Simulation summary

Q: What does transition-state theory on r²SCAN+rVV10 give for the reaction O-H* + TiI4 → O-TiI3* + HI on methylated amorphous SiO2 (a model of SiOCH), with 2.8 Si-CH3 and 1.4 OH per nm² (1.45 nm² cell, gas at 10 Pa) (remark: this method missed its lab check on sticking probabilities; one patch of a glass that a learned potential made; the slab may have a lower form)?
A: The log10(net TOF / s⁻¹) at 150 °C, without competing reactions is 0.8, the log10(net TOF / s⁻¹) at 250 °C, without competing reactions is 0.4, the log10(net TOF / s⁻¹) at 350 °C, without competing reactions is 0.2 and the log10(net TOF / s⁻¹) at 450 °C, without competing reactions is 0.0.